Simulation summary

Crystal & Case & Theory & Remark & Result \\
\hline
a-InGaZnO (In:Ga:Zn = 1:1:4) & Zn atom (bonded to 4 O; 4.00 Å from the defect) at an O vacancy holding one H (charge -1; as H on metal; the missing O was bonded to 1 In and 3 Zn; nearest metals Ga at 1.5 Å, In at 1.8 Å, Zn at 2.5 Å, Zn at 2.6 Å and Zn at 3.3 Å) & DFT-r2SCAN & such values missed their lab check; a learned potential made the glass; metals trap two of the electrons, and in HSE06 such forms are almost never as stable as charge +1 & ⁶⁷Zn quadrupolar coupling constant C_Q 15.8 MHz; quadrupolar asymmetry parameter η_Q 0.37 \\
reduced-density amorphous InGaZnO4 (ρ = 5.24 g cm⁻³) & Zn atom (bonded to 4 O; 2.45 Å from the defect) at an O vacancy holding two H (charge +2; as one H on metal and a hydroxyl; the missing O was bonded to 2 Ga and 1 Zn; nearest metals Ga at 1.8 Å, Zn at 2.0 Å, Ga at 2.7 Å, Zn at 3.1 Å and Zn at 3.6 Å) & HSE06 on r²SCAN geometries & such values missed their lab check; a learned potential made the glass & ⁶⁷Zn quadrupolar coupling constant C_Q -33.2 MHz \\
amorphous Ga-Zn oxide (Ga:Zn = 2:1) & Zn atom (bonded to 4 O at 1.99 to 2.03 Å), defect-free, quenched sample 2 & HSE06 on r²SCAN geometries & such values missed their lab check; a learned potential made the glass & ⁶⁷Zn quadrupolar coupling constant C_Q 8.7 MHz \\
a-InGaZnO (In:Ga:Zn = 3:1:2) & Zn atom (neighbours O at 1.97, 2.02, 2.12 and 2.17 Å; H at 1.71 Å; nearest metal Ga at 2.74 Å; 1.71 Å from the defect) at interstitial H (charge -1; as H on metal; nearest metals Zn at 1.7 Å, Ga at 1.8 Å, In at 2.6 Å, Ga at 3.2 Å and Zn at 3.2 Å) & HSE06 on r²SCAN geometries & such values missed their lab check; a learned potential made the glass; usually not the lowest form at this charge & ⁶⁷Zn quadrupolar coupling constant C_Q -11.1 MHz; quadrupolar asymmetry parameter η_Q 0.54 \\
a-InGaZnO (In:Ga:Zn = 3:2:1) & Zn atom (bonded to 4 O; to 5 O without the defect; 2.89 Å from the defect) at an O vacancy (charge 0; the missing O was bonded to 2 In and 1 Zn; nearest metals In at 1.6 Å, In at 2.3 Å, Ga at 2.8 Å, Zn at 2.9 Å and Ga at 3.4 Å) & LAK on r²SCAN geometries & such values missed their lab check; a learned potential made the glass & ⁶⁷Zn quadrupolar coupling constant C_Q 43.4 MHz \\
amorphous Ga-Zn-O with Ga:Zn = 5:1 & Zn atom (bonded to 4 O; 3.95 Å from the defect) at an O vacancy holding two H (charge 0; as two H on metals; the missing O was bonded to 2 Ga and 2 Zn; nearest metals Zn at 1.8 Å, Ga at 2.0 Å, Ga at 2.1 Å, Zn at 2.3 Å and Ga at 3.3 Å) & DFT-r2SCAN & such values missed their lab check; a learned potential made the glass & ⁶⁷Zn quadrupolar coupling constant C_Q -13.2 MHz; quadrupolar asymmetry parameter η_Q 0.28 \\
a-InGaZnO (In:Ga:Zn = 1:1:2) & Zn atom (bonded to 4 O; 2.51 Å from the defect) at interstitial H (charge +1; as a hydroxyl; nearest metals Ga at 2.4 Å, Zn at 2.5 Å, Ga at 3.2 Å, In at 3.3 Å and In at 3.6 Å) & DFT-r2SCAN & such values missed their lab check; a learned potential made the glass & ⁶⁷Zn quadrupolar coupling constant C_Q -15.9 MHz; quadrupolar asymmetry parameter η_Q 0.77 \\
amorphous In-Zn-O with In:Zn = 1:3 & Zn atom (bonded to 4 O; 3.17 Å from the defect) at an O vacancy (charge +2; the missing O was bonded to 2 In and 2 Zn; nearest metals In at 1.6 Å, Zn at 2.8 Å, In at 2.8 Å, Zn at 3.2 Å and Zn at 3.2 Å) & HSE06 on r²SCAN geometries & such values missed their lab check; a learned potential made the glass; includes a lasting rearrangement of the glass & ⁶⁷Zn quadrupolar coupling constant C_Q 28.7 MHz \\
a-InGaZnO (In:Ga:Zn = 1:3:2) & Zn atom (bonded to 4 O at 1.90 to 2.06 Å), defect-free, quenched sample 5 & r²SCAN with semicore states & such values missed their lab check; a learned potential made the glass & ⁶⁷Zn quadrupolar coupling constant C_Q -25.4 MHz \\
a-InGaZnO (In:Ga:Zn = 4:2:3) & Zn atom (bonded to 4 O; to 5 O without the defect; 3.98 Å from the defect) at an O vacancy (charge +2; the missing O was bonded to 1 In, 1 Ga and 1 Zn; nearest metals Zn at 2.0 Å, Ga at 2.5 Å, In at 2.5 Å, Zn at 3.2 Å and Ga at 3.6 Å) & DFT-r2SCAN & such values missed their lab check; a learned potential made the glass & ⁶⁷Zn quadrupolar coupling constant C_Q 31.0 MHz; quadrupolar asymmetry parameter η_Q 0.26 \\
amorphous Ga-Zn-O with Ga:Zn = 1:1 & Zn atom (bonded to 4 O; 3.08 Å from the defect) at an O vacancy (charge +2; the missing O was bonded to 2 Ga and 1 Zn; nearest metals Ga at 1.9 Å, Ga at 2.0 Å, Zn at 2.2 Å, Zn at 3.1 Å and Ga at 3.2 Å) & HSE06 on r²SCAN geometries & such values missed their lab check; a learned potential made the glass; the sign means little, as η is near 1 & ⁶⁷Zn quadrupolar coupling constant C_Q -25.0 MHz \\
a-InGaZnO (In:Ga:Zn = 1:2:1) & Zn atom (bonded to 4 O; 2.42 Å from the defect) at interstitial H (charge +1; as a hydroxyl; nearest metals Zn at 2.4 Å, Zn at 2.5 Å, Zn at 2.7 Å, Ga at 3.1 Å and Ga at 3.1 Å) & HSE06 on r²SCAN geometries & such values missed their lab check; a learned potential made the glass & ⁶⁷Zn quadrupolar coupling constant C_Q -25.1 MHz \\
a-InGaZnO (In:Ga:Zn = 2:1:1) & Zn atom (bonded to 4 O; 3.92 Å from the defect) at interstitial H (charge -1; as H on metal; nearest metals Ga at 1.6 Å, In at 2.1 Å, Ga at 2.9 Å, Ga at 3.3 Å and Ga at 3.7 Å) & DFT-r2SCAN & such values missed their lab check; a learned potential made the glass; usually not the lowest form at this charge; includes a lasting rearrangement of the glass & ⁶⁷Zn quadrupolar coupling constant C_Q 20.3 MHz; quadrupolar asymmetry parameter η_Q 0.47 \\
a-InGaZnO (In:Ga:Zn = 5:1:6) & Zn atom (bonded to 5 O; 3.96 Å from the defect) at an O vacancy holding one H (charge -1; as H on metal; the missing O was bonded to 2 In and 2 Zn; nearest metals Zn at 2.0 Å, Zn at 2.1 Å, In at 2.1 Å, In at 2.3 Å and In at 3.7 Å) & DFT-r2SCAN & such values missed their lab check; a learned potential made the glass; metals trap two of the electrons, and in HSE06 such forms are almost never as stable as charge +1; includes a lasting rearrangement of the glass; the sign means little, as η is near 1 & ⁶⁷Zn quadrupolar coupling constant C_Q -25.7 MHz; quadrupolar asymmetry parameter η_Q 0.96 \\
amorphous Ga-Zn-O with Ga:Zn = 1:5 & Zn atom (neighbours O at 1.97, 2.03 and 2.30 Å; H at 1.56 Å; nearest metal Zn at 2.70 Å; 1.56 Å from the defect) at interstitial H (charge -1; as H on metal; nearest metals Zn at 1.6 Å, Zn at 2.7 Å, Zn at 2.8 Å, Zn at 3.0 Å and Zn at 3.2 Å) & LAK on r²SCAN geometries & such values missed their lab check; a learned potential made the glass; usually not the lowest form at this charge; includes a lasting rearrangement of the glass & ⁶⁷Zn quadrupolar coupling constant C_Q -34.2 MHz; quadrupolar asymmetry parameter η_Q 0.80 \\
a-InGaZnO (In:Ga:Zn = 2:1:2) & Zn atom (bonded to 4 O at 1.94 to 2.09 Å), defect-free, quenched sample 1 & DFT-r2SCAN & such values missed their lab check; a learned potential made the glass & ⁶⁷Zn quadrupolar coupling constant C_Q 23.0 MHz; quadrupolar asymmetry parameter η_Q 0.46 \\
amorphous In-Zn-O with In:Zn = 1:1 & Zn atom (bonded to 5 O at 2.02 to 2.10 Å), defect-free, quenched sample 1 & DFT-r2SCAN & such values missed their lab check; a learned potential made the glass & ⁶⁷Zn quadrupolar coupling constant C_Q 12.8 MHz; quadrupolar asymmetry parameter η_Q 0.21 \\
a-InGaZnO (In:Ga:Zn = 2:1:3) & Zn atom (with a share of the trapped electrons; neighbours O at 1.93, 2.03 and 2.17 Å; nearest metal Zn at 2.41 Å; 2.7 Å from the defect) at interstitial H (charge -1; as a hydroxyl; nearest metals Zn at 2.3 Å, Zn at 2.4 Å, Zn at 2.5 Å, In at 2.5 Å and Zn at 2.7 Å) & LAK on r²SCAN geometries & such values missed their lab check; a learned potential made the glass; it may ionize in a larger cell; metals trap two of the electrons, and in HSE06 such forms are almost never as stable as charge +1; includes a lasting rearrangement of the glass & ⁶⁷Zn quadrupolar coupling constant C_Q 24.8 MHz; quadrupolar asymmetry parameter η_Q 0.41 \\
amorphous In-Zn oxide (In:Zn = 2:1) & Zn atom (bonded to 4 O; 3.45 Å from the defect) at an O vacancy (charge 0; the missing O was bonded to 2 In and 2 Zn; nearest metals In at 1.7 Å, Zn at 2.2 Å, In at 2.4 Å, Zn at 2.6 Å and Zn at 3.3 Å) & DFT-r2SCAN & such values missed their lab check; a learned potential made the glass & ⁶⁷Zn quadrupolar coupling constant C_Q 32.8 MHz; quadrupolar asymmetry parameter η_Q 0.57 \\
amorphous In-Zn-O with In:Zn = 1:5 & Zn atom (bonded to 4 O at 1.92 to 1.99 Å), defect-free, quenched sample 1 & LAK on r²SCAN geometries & such values missed their lab check; a learned potential made the glass & ⁶⁷Zn quadrupolar coupling constant C_Q 12.4 MHz \\
amorphous In-Ga-Zn oxide (In:Ga:Zn = 3:1:1) & Zn atom (bonded to 5 O; 3.36 Å from the defect) at an O vacancy holding one H (charge +1; as H on metal; the missing O was bonded to 2 In and 1 Zn; nearest metals In at 1.8 Å, Zn at 1.9 Å, In at 2.1 Å, In at 3.3 Å and Zn at 3.4 Å) & DFT-r2SCAN & such values missed their lab check; a learned potential made the glass; includes a lasting rearrangement of the glass & ⁶⁷Zn quadrupolar coupling constant C_Q -13.6 MHz; quadrupolar asymmetry parameter η_Q 0.55 \\
amorphous Ga-Zn-O with Ga:Zn = 1:2 & Zn atom (bonded to 5 O at 1.95 to 2.38 Å), defect-free, quenched sample 2 & r²SCAN with semicore states & such values missed their lab check; a learned potential made the glass & ⁶⁷Zn quadrupolar coupling constant C_Q 23.0 MHz \\
a-InGaZnO (In:Ga:Zn = 2:2:1) & Zn atom (bonded to 4 O; 3.14 Å from the defect) at interstitial H (charge -1; as a hydroxyl; nearest metals In at 2.6 Å, In at 2.6 Å, In at 2.8 Å, Zn at 3.1 Å and In at 3.2 Å) & DFT-r2SCAN & such values missed their lab check; a learned potential made the glass; metals trap two of the electrons, and in HSE06 such forms are almost never as stable as charge +1; includes a lasting rearrangement of the glass & ⁶⁷Zn quadrupolar coupling constant C_Q -29.3 MHz; quadrupolar asymmetry parameter η_Q 0.58 \\